| formula | theory | remark | exchange rate per path for step descent at 25 °C [s⁻¹] | exchange rate per path for step descent at 100 °C [s⁻¹] | exchange rate per path for step descent at 250 °C [s⁻¹] | exchange rate per path for step descent at 400 °C [s⁻¹] |
|---|---|---|---|---|---|---|
| single adatom of Nb at a step of type A (square microfacet) on Ag(111) | transition-state theory on PBEsol with r2SCAN+rVV10's prefactor | the same calculation in r2SCAN+rVV10 missed its lab check on barriers; the adatom is metastable, as it's lower once it enters or rearranges the surface; the prefactor is assumed, and may be tenfold off; only a scale, as the barrier is under 3 kT | 5.4e+10 | 9.7e+10 | 1.9e+11 | 2.7e+11 |